Ca$_2$AlCrF$_{10}$ in P$\bar{1}$, pressure: 6 GPa by SevenNet-l3i5+D3(BJ) (machine-learned potential) => mean atomic volume 11.8 Å³/atom